When AlGaZnTa (No. 119) is calculated with HISS, the θ<sub>D</sub> from elastic constants is 430.2 K. When Cs<sub>2</sub>H<sub>2</sub>FCl<sub>3</sub> (No. 42) is calculated with HSE06, the computed E<sub>g</sub>^dir is 6.087 eV.